Simulation summary

With PBEsol (partly with r2SCAN force constants) + T-matrix and Boltzmann transport, we obtain for a Ca-for-Mg substitution (CaMg) in MgO [Fm-3m, No. 225] (with 1 × 10²⁰ cm⁻³ of charge-neutral defects) (remark: the same calculation in r2SCAN missed its lab check) a κ_L (300 K, defect mass perturbation only) of 50.6 W/m-K and a lattice thermal conductivity κ_L at room temperature including only the force-constant perturbation of the defect of 49.4 W/m-K. Calculations on the gas-phase reaction MgCl(OMe) → MgCl + OMe with ωB97M(2)//PBE0-D3(BJ) (remark: not checked against measurements) yield a bond strength as the dissociation enthalpy at T = 298 K of 378.5 kJ mol⁻¹.